Simulation summary

A C atom (in C7H11HfO2; bonded to 3 H and C) of the adsorbed product of the step O-Hf(MeCp)2(OMe)* + H2O → O-Hf(MeCp)(OH)(OMe)* + MeCpH (earlier: Hf(MeCp)2Me(OMe) binds at O-H and loses Me as CH4) on hydroxylated α-cristobalite SiO2(101) (single silanols, 4.9 OH/nm²) (surface concentration Γ = 0.61 nm⁻²) was studied in HSE06 ΔSCF on r2SCAN+rVV10 geometries (remark: not checked against measurements; the product may have lower forms), where its core-level C 1s binding-energy shift (relative to C bonded to 3 H and C in gaseous Hf(MeCp)2Me(OMe)) equals 0.24 eV.